Simulation summary

At the r2SCAN level, NiVO3 in R-3, #148 shows a magnetic moment of 0.60 Bohr magnetons per atom. At the HSE06 level, Ga4AlAs2Sb3 in Imm2, #44 (under biaxial strain of -1% in the (100) plane) shows a longest As bond length in the first coordination shell of 2.508 Å and a (100) out-of-plane strain of 0.541 %. According to r2SCAN+D3(BJ), C6H6GaIO2 in P-1 has a ΔHf of -0.34 eV atom⁻¹. At the vdW-DF-C09 level, Ag7Pb in Fm-3m, #225 shows a bulk modulus B0 of 99 GPa.